DFT results

- amorphous phase of InGaZnO₄ (270 K/ps quench), O atom (bonded to 2 In, 1 Ga and 1 Zn; 3.92 Å from the defect) at an O vacancy holding one H (charge +1; as H on metal; the missing O was bonded to 1 In and 2 Zn; nearest metals Zn at 1.8 Å, In at 2.2 Å, Zn at 2.3 Å, In at 2.8 Å and Ga at 3.1 Å): HSE06 on r2SCAN geometries (remark: such values missed their lab check; a learned potential made the glass; includes a lasting rearrangement of the glass) ¹⁷O quadrupole coupling constant (C_Q) 2.55 MHz